Crystal  Case  Functional  Remark  Result
Si(100)-(2×1), with one H on each dimer atom  etch step (*Si)2SiF2 + HF(g) + H2O(g) → (*Si)SiF3 + *SiH + H2O(g) (HF breaking the Si-Si back bond, with H2O as the proton's relay; once the site has reacted with 1 HF), 1.18 nm² cell  ωB97M-V//r²SCAN+rVV10 with a CCSD(T) cluster correction  r2SCAN+rVV10 missed its lab check on barriers  activation energy from the adsorbed state 1.61 eV; saddle-point energy relative to the separated reactants 0.86 eV; ETS − E_products(ads) 2.26 eV
methylated a-SiO2 (SiOCH model) with 2.8 Si-CH3 and 1.4 OH per nm²  reaction C5H9O2* + H2 → tBuCOOH + H* at a full inhibitor layer of pivalic acid (bound by tBuCOOH + OH* → C5H9O2* + H2O; 0.7 per nm²), supercell area of 1.45 nm²  optB88-vdW//r²SCAN+rVV10  r2SCAN+rVV10 missed its lab check on layers' densities and losses; one patch of a glass that a learned potential made; the slab may have a lower form  activation barrier from the adsorbed state 1.83 eV; ΔE‡ relative to the separated reactants 1.69 eV; reaction energy before product desorption, relative to the separated reactants 0.78 eV; energy of the separated products relative to the separated reactants 1.28 eV; E_des of the gaseous product 0.50 eV